Task: estimate the r²SCAN result for the (001) surface of SnGe3 in P-4m2.
Answer: γ_surf 0.92 J/m2

Q: What does a photodiode's simulation (drift-diffusion, with HSE06's gap and AMSET on r2SCAN's bands) give for orthorhombic SrSnS3 (strontium tin sulfide) in Pnma (remark: for evenly absorbed light, since the calculation absorbs none)?
A: The PD bandwidth is 0.90 GHz and the saturation photocurrent density is 238.9 A/cm².

Q: What does r²SCAN give for tetragonal KLiS (potassium lithium sulfide) in P4/nmm?
A: The magnetization M is 0.00 μB per atom.

Task: estimate the HSE result for kiddcreekite (Cu6SnWS8).
Answer: valence band complexity factor Nv*K* from HSE06 3.0, smallest principal hole effective mass (HSE06) 1.13 mₑ, HSE06 hole effective mass along the heaviest direction 1.13 mₑ, min[E_VB1(k) − E_VB2(k)] for the top two valence bands near the VBM (HSE06) 0.01 eV, assured p-type complexity factor at the HSE06 level 3.0 and assured m*_DOS,h (HSE06) 2.33 mₑ

Task: estimate the r2SCAN+rVV10 result for the (201) facet of orthorhombic ScPtGe (scandium platinum germanide) in Pnma.
Answer: vacuum work function 3.93 eV

Task: estimate the r2SCAN+DMFT at 600 K with a fixed double counting result for cubic intermetallic MnGa4 in Im-3m.
Answer: relative change in resistivity for a tenfold reduction in the assumed scattering rate 70 %

Task: estimate the r2SCAN+rVV10 result for NaGeSbO5 in C2/c.
Answer: ρ 5.05 g/cm^3, formation energy with respect to competing phases -1 meV atom⁻¹ and E_coh per atom 4.62 eV per atom

Q: What does r²SCAN give for the (0001) facet of trigonal Sr5Ta4O15 (strontium tantalum oxide) in P-3c1?
A: The γ_surf is 0.83 J/m2.

Q: What does AMSET without the carriers' screening of phonons (r2SCAN's bands fitted to HSE06's, with spin-orbit coupling) give for orthorhombic AgMg2GaS4 (silver magnesium gallium sulfide) in Pmn2_1 (temperature: 600, bands: hse06, carriers: holes, doping: 19)?
A: The μh (AMSET, 600 K) is 1 cm2/V·s, the μh (AMSET, 600 K, second-best axis) is 1 cm2/V·s, the relative contribution of polar optical phonons to hole scattering in the pure crystal at 600 K is 88 %, the inverse hole lifetime due to polar phonons in the impurity-free crystal at 600 K is 465.1 per ps, the AMSET-calculated mobility at 600 K for a hole concentration of 10¹⁹ cm⁻³ is 1 cm2/V·s and the AMSET electrical conductivity at 600 K for a hole concentration of 10¹⁹ cm⁻³ is 1 S/cm.

Q: What does optB88-vdW give for AlSiTe3 in P-31m?
A: The magnetization M is 0.00 μB per atom.

Q: What does AMSET without the carriers' screening of phonons (r2SCAN's bands fitted to HSE06's, with spin-orbit coupling) give for orthorhombic NbBr2Cl2 in Immm?
A: The μh (AMSET, 900 K) is 0.0 cm2/V·s, the p-type PF_max (AMSET, 900 K) is 0.1 μW/(cm K²), the Seebeck coefficient calculated with AMSET at 900 K and a hole concentration of 10¹⁹ cm⁻³ is 582 μV/K, the maximum p-type thermoelectric figure of merit at 900 K (assumed κL) is 0.01, the μh (AMSET, 900 K, second-best axis) is 0.0 cm2/V·s and the inverse hole lifetime due to polar phonons in the impurity-free crystal at 900 K is 1385.7 per ps.

Q: What does r2SCAN, harmonic give for monoclinic Mg2GaSbN4 in Pc?
A: The r2SCAN wavenumber of the lowest Γ-point optical phonon (negative when imaginary) is 129 cm^-1, the highest Γ-point phonon frequency without LO-TO splitting (r2SCAN) is 726 cm^-1, the ω_min at cell-doubling q-points (r2SCAN, negative if imaginary) is 95 cm^-1, the frequency of the most unstable phonon mode from r2SCAN (negative, or 0 if all modes are stable) is 0 cm^-1, the max. phonon freq. (r2SCAN) is 764 cm^-1 and the average phonon frequency (r2SCAN) is 410 cm^-1.